Calculated properties

1. decomposition of surface-bound CH$_{3}$CH$_{2}$CH$_{2}$CH$_{3}$ to surface-bound CH$_{3}$CH$_{2}$CH$_{2}$CH$_{2}$ and hydrogen adatom on Ni(111): RPBE//rev-vdW-DF2 (remark: not checked against measurements) reaction energy at infinite separation of the adsorbed species 0.62 eV
2. clean (11$\bar{2}$0)-oriented AlN surface, reaction Mg (adatom) + Al (top layer) → Mg (top layer) + Al (adatom) (an adatom's exchange into the top layer), in-plane supercell area 1.07 nm²: ωB97M-V//r2SCAN+rVV10 (remark: not checked against measurements) net energy change on reaction, ΔE 0.54 eV
3. bare Cu(111), reaction EtSH → SEt* + H* (by S-H scission; EtSH = ethanethiol), 0.88 nm² cell: r2SCAN+rVV10 (remark: not checked against measurements) reaction energy to the adsorbed products relative to the separated reactants (annealed surface) -1.72 eV
4. the reaction CH2CHC(O)CHCCC* → CH2CC(O)CHCCC* + H* on Ir(211): optB88-vdW//rev-vdW-DF2 (remark: not checked against measurements) reaction energy at infinite separation of the adsorbed species 0.10 eV
5. the reaction SiI3CH3* → SiI2CH3* + I* on Si-terminated TiSi(210) (axes b < c < a): r2SCAN+rVV10//rev-vdW-DF2 (remark: not checked against measurements; an adsorbate has partly split) reaction energy at infinite separation of the adsorbed species -0.84 eV
6. reaction PF$_{2}$(a) → PF(a) + F(a) on δ-Ni$_{2}$Si(100), Ni termination, b < a < c axis convention: optB88-vdW//rev-vdW-DF2 (remark: not checked against measurements) reaction energy at infinite separation of the adsorbed species -0.18 eV
7. conversion of H$_{2}$O* + I* into HI* + OH* on the Si-terminated IrSi(011) slab (bulk cell with b < a < c): optB88-vdW//rev-vdW-DF2 (remark: not checked against measurements) reaction energy at infinite separation of the adsorbed species 0.42 eV
8. decomposition of surface-bound C$_{2}$H$_{5}$ to surface-bound CH$_{3}$CH and hydrogen adatom on Ru(10$\bar{1}$5): RPBE//rev-vdW-DF2 (remark: not checked against measurements) reaction energy at infinite separation of the adsorbed species -0.23 eV
9. dissociation of adsorbed CO into C and O adatoms on Rh(111) with 4.0 preadsorbed C atoms per nm², slab cell with a surface area of 1.01 nm²: rev-vdW-DF2 (remark: not checked against measurements) reaction energy at infinite separation of the adsorbed species 1.68 eV
10. reaction Cu(P(CH3)3)* → Cu* + P(CH3)3* on Al-terminated θ-CuAl2(001) precovered with 10.9 Al per nm², slab cell with a surface area of 1.46 nm²: r2SCAN+rVV10//rev-vdW-DF2 (remark: this method puts whole depositions too far uphill) reaction energy at infinite separation of the adsorbed species -0.02 eV
11. non-crystalline HfO$_{2}$ with 6.7 surface OH groups per square nanometer, reaction Hf(NEtMe)4 → HfC12H32N4(H)* (in which the surface's O-H bond parts, with what it took from the surface in brackets; Hf(NEtMe)4 = tetrakis(ethylmethylamido)hafnium) at a full inhibitor layer of aniline (bound by aniline + OH* → C6H6N* + H2O; 4.2 per nm²), in-plane cell area 1.19 nm²: r2SCAN+rVV10 (remark: not checked against measurements; a product has no bond to the surface, and might desorb; a surface atom is drawn up, over an unknown barrier; one patch of a glass that a learned potential made) reaction energy with the products still adsorbed, referenced to the separated reactants 0.90 eV
12. amorphous Si3N4, reaction Si-N + NH3 → Si-NH2 + H-N of one molecule with one Si-N bond, at one 1.74 Å bond picked as typical, with the attacked Si bonded to 4 N, and the leaving N to 3 Si at angles of 109° and 130° to the bond: rev-vdW-DF2 on r2SCAN+rVV10 geometries (remark: the same calculation in r2SCAN+rVV10 missed its lab check on reaction energies; a learned potential made the glass; other bonds change too; the attacked bond doesn't fully break) overall reaction energy from the free gas molecule and guest-free glass to the product (negative if downhill) 1.50 eV
13. fluorinated monoclinic ZrO2(-111), with 18.0 F per nm², etch step *ZrF5 + HF(g) → *ZrF5-F + H (on 1 O) (HF splitting its H-F bond), A$_{cell}$ = 1.33 nm²: RPBE//r2SCAN+rVV10 (remark: not checked against measurements; a surface atom is also pulled from its site; the surface is metastable, as it has a lower form) product energy relative to the separated reactants 0.38 eV
14. Na$_{2}$Si$_{2}$O$_{5}$ (amorphous), reaction Na-O + H2O → Na-OH + H-O of one molecule with one Na-O bond, one representative site: d(Na–O) = 2.23 Å, attacked Na neighbors 5 O, leaving O neighbors 1 Si + 3 Na, ∠Na–O–X = 97°, 97°, 134° from this bond: rev-vdW-DF2 on r2SCAN+rVV10 geometries (remark: the same calculation in r2SCAN+rVV10 missed its lab check on reaction energies; a learned potential made the glass; other bonds change too; the search is unsure in glasses with a metal; the attacked bond doesn't fully break) overall reaction energy from the free gas molecule and guest-free glass to the product (negative if downhill) 0.53 eV
15. W(110) + 0.9 Cl nm⁻² (terrace), etch step *WO2 + *Cl → WO2Cl(g) (the W is an adatom, and takes Cl from the terrace), 1.13 nm² slab cell: rev-vdW-DF2//r2SCAN+rVV10 (remark: not checked against measurements; the open-shell product is less sure) E$_{rxn}$ to the isolated products 5.83 eV, product desorption energy 5.15 eV, energy cost of releasing the gaseous product from its lowest adsorbed form found 5.21 eV
16. amorphous SiO$_{2}$ with a methylated surface, used as a model of SiOCH, having 2.8 Si-CH$_{3}$ and 1.4 OH per square nanometer, reaction O-H* + HfCp2Me2 → O-Hf(C5H5)Me2* + CpH (HfCp2Me2 = bis(cyclopentadienyl)dimethylhafnium), in-plane cell area 1.45 nm²: HSE06-D3(BJ)//r2SCAN+rVV10 (remark: not checked against measurements; one patch of a glass that a learned potential made; the slab may have a lower form) reaction energy with the products still adsorbed, referenced to the separated reactants -1.02 eV, overall reaction energy, separated reactants to separated products -0.50 eV, desorption energy of the gaseous by-product 0.52 eV
17. bare Mo(110) slab, reaction [C4H7O]* + Mo(CO)6 → [C4H7O]Mo(CO)5* + CO at a full inhibitor layer of butanal (bound by butanal → C4H7O* + ½ H2; 5.9 per nm²), less one molecule per cell,, in-plane cell area 1.54 nm²: optB88-vdW//r2SCAN+rVV10 (remark: not checked against measurements; the separated products may be too high) overall reaction energy, separated reactants to separated products 1.98 eV
18. elementary step Ta(CH$_{3}$O)* + H* → Ta* + CH$_{3}$OH* on TaSi$_{2}$(10$\bar{1}$2) with Si termination: r2SCAN+rVV10//rev-vdW-DF2 (remark: this method puts whole depositions too far uphill) reaction energy at infinite separation of the adsorbed species 2.35 eV
19. Si0.5Ge0.5(100)-(2×1), with one Cl on each dimer atom, etch step (*Ge)(*Si)SiCl2 → the surface without it + SiCl2(g) (SiCl2 leaving; once the site has reacted with 1 HCl), 1.22 nm² cell: rev-vdW-DF2//r2SCAN+rVV10 (remark: r2SCAN+rVV10 missed its lab check on desorption; includes the strain of a crowded layer; one random arrangement of the alloy) E$_{rxn}$ to the isolated products 2.28 eV
20. CH$_{3}$CH(CH$_{3}$)O(ads) → CH$_{3}$CHCH$_{3}$(ads) + O(ads) on Si-terminated C54-phase TiSi$_{2}$(111): RPBE//rev-vdW-DF2 (remark: not checked against measurements) reaction energy at infinite separation of the adsorbed species -0.61 eV
21. SiFN(CH$_{3}$)$_{2}$* → SiN(CH$_{3}$)$_{2}$* + F* on the Si-terminated NiSi$_{2}$(111) surface: optB88-vdW//rev-vdW-DF2 (remark: not checked against measurements) reaction energy at infinite separation of the adsorbed species -0.16 eV
22. RhHCl2* → RhCl2* + H* on Al/Rh-terminated RhAl(110): rev-vdW-DF2 (remark: this method puts whole depositions too far uphill) reaction energy at infinite separation of the adsorbed species -0.31 eV
23. reaction ring-C6* → chain-C6* on Al/Co-terminated CoAl(110), chain-C6: a chain of bare carbon atoms, ring-C6: a ring of bare carbon atoms: r2SCAN+rVV10//rev-vdW-DF2 (remark: not checked against measurements; the slab's lower magnetic state isn't used) reaction energy at infinite separation of the adsorbed species -1.48 eV
24. the reaction Ru(C6H6)* → Ru* + C6H6* on Ru/Si-terminated CsCl-type RuSi(110): r2SCAN+rVV10//rev-vdW-DF2 (remark: this method puts whole depositions too far uphill) reaction energy at infinite separation of the adsorbed species 1.66 eV